DFT results

Task: estimate the DFT (r2SCAN) result for Fe2Co3 [I4/mmm].
Answer: net magnetic moment μ 2.27 Bohr magnetons per atom

Task: estimate the DFT (r2SCAN) result for Cr3 Ir1 [Pm-3n].
Answer: net magnetic moment μ 0.00 Bohr magnetons per atom

Task: estimate the DFT (r2SCAN) result for Au1 Ba1 N1 Sr1 [Cmcm].
Answer: net magnetic moment μ 0.00 Bohr magnetons per atom

Q: What does DFT (r2SCAN) give for Mn2FeGe [F-43m]?
A: The net magnetic moment μ is 0.00 Bohr magnetons per atom.

Task: estimate the DFT (r2SCAN) result for TiAs2-type HfSb2.
Answer: net magnetic moment μ 0.00 Bohr magnetons per atom

Q: What does DFT (r2SCAN) give for B6 Co21 U2 [Fm-3m]?
A: The net magnetic moment μ is 0.81 Bohr magnetons per atom.

Task: estimate the r2SCAN+rVV10 result for As3 Ge1 In1 Zn1 [Cm].
Answer: net magnetic moment μ 0.00 Bohr magnetons per atom

Q: What does DFT (r2SCAN) give for Mg7Pt2Au2 [I4/mmm]?
A: The net magnetic moment μ is 0.00 Bohr magnetons per atom.

Task: estimate the r2SCAN+rVV10 result for La3PtSi3 [Imm2].
Answer: net magnetic moment μ 0.00 Bohr magnetons per atom

Q: What does DFT (r2SCAN) give for Ca3 Mg1 [P4/mmm]?
A: The net magnetic moment μ is 0.00 Bohr magnetons per atom.

Task: estimate the DFT (r2SCAN) result for Hf3 In1 Tc2 [P4/mmm].
Answer: net magnetic moment μ 0.00 Bohr magnetons per atom

Task: estimate the DFT (r2SCAN) result for O3 Rh1 Tb1 [Pnma] (remark: 4f moments left out).
Answer: net magnetic moment μ 0.00 Bohr magnetons per atom